Simulation summary

DFT-PBEsol predicts that randomly located carbon interstitial defects (C_i) in cubic CoSi2 [#225] (defect-to-lattice-site ratio 5.8:100, initialized at the site selected by a machine-learned force field) (remark: the interstitials may not be on their most stable site; many defects may have changed form on relaxing; not fully relaxed) has a theoretical density of 4.99 g/cm³ and a volumetric strain with respect to the ideal crystal with an equal number of sites (error bar of at least 0.5 percentage points) of 3.9 %.
DFT-PBEsol gives random substitution of aluminum by zirconium in cubic RuAl [#221] (c = 2.8/100 per lattice site, or 6% relative to Al sites only) a theoretical density of 8.14 g/cm³ and a volumetric strain with respect to the ideal crystal with an equal number of sites (error bar of at least 0.5 percentage points) of 1.8 %.
r2SCAN+rVV10 gives ZrO2 in the monoclinic P21/c phase, La substituting on 3.12% of cation sites and H on 1.56% of anion sites (0 GPa, Zr31LaO63H quasirandom supercell, single configuration) a calculated density of 5.844 g/cm³ and an effective polar phonon wavenumber of 346 cm⁻¹.
rev-vdW-DF2 gives solid Ti2(dmae)4(C2H4O2)2 (C2H4O2 has SMILES [O-]CC[O-]) (molecular crystal, space group P-1, 1 formula unit per primitive cell) a crystal density of 1.391 g/cm³ and a lowest zone-center optical phonon frequency of 34 cm⁻¹.
DFT-PBEsol predicts that Ru36Mo24N40 in the amorphous state (quenched from the melt) (remark: some light atoms bonded to each other; not fully relaxed; a learned potential made the glass) has a mass per unit volume of 9.02 g/cm³.
rev-vdW-DF2 gives solid Cr(C16H22Si2) (C16H22Si2 has SMILES C[Si](C)(c1ccccc1)[Si](C)(C)c1ccccc1) (molecular crystal, space group Pnma, 4 formula units per primitive cell) a crystal density of 1.415 g/cm³, a shortest cell axis length of 9.690 Å, a second-smallest lattice parameter, median(a, b, c) of 11.858 Å, a largest lattice constant of 13.180 Å and a lowest zone-center optical phonon frequency of 33 cm⁻¹.
DFT-PBEsol gives randomly placed Br atoms on Ta sites in Ta [Im-3m] (6.0 per 100 lattice sites) a theoretical density of 16.4 g/cm³ and a volumetric strain with respect to the ideal crystal with an equal number of sites (error bar of at least 0.5 percentage points) of 0.8 %.
r2SCAN+rVV10 gives tetragonal (P42/nmc) Hf0.75Zr0.25O2 with Ge on 3.12% of the cation sites (stress-free, one quasi-random Hf23Zr8GeO64 cell) a calculated density of 9.310 g/cm³ and an effective polar phonon wavenumber of 172 cm⁻¹.
rev-vdW-DF2 gives solid C7H21B3ClN5 (SMILES CN(C)B1N(C)B(Cl)N(C)B(N(C)C)N1C) (molecular crystal, space group P21/c, 4 formula units per primitive cell) a crystal density of 1.270 g/cm³ and a unit-cell length along the unique axis of 10.244 Å.
r2SCAN+rVV10 gives tetragonal (P42/nmc) ZrO2 with Al on 6.25% of the cation sites and H on 3.12% of the anion sites (stress-free, one quasi-random Zr30Al2O62H2 cell) a calculated density of 5.898 g/cm³ and an effective polar phonon wavenumber of 234 cm⁻¹.
rev-vdW-DF2 predicts that solid Eu(diglyme)(hfac)3 (molecular crystal, space group P21/c, 4 formula units per primitive cell, an ordered model of a disordered crystal) has a crystal density of 2.036 g/cm³ and a unit-cell length along the unique axis of 15.353 Å.
r2SCAN+rVV10 predicts that the tetragonal phase of ZrO2 (space group P42/nmc) with N and Cl substituted on 1.56% and 1.56% of the anion sites, respectively (relaxed lattice, Zr32O62NCl simulation cell) (remark: the tetragonal cell is distorted, and is tetragonal only on average) has a calculated density of 5.997 g/cm³ and an effective polar phonon wavenumber of 200 cm⁻¹.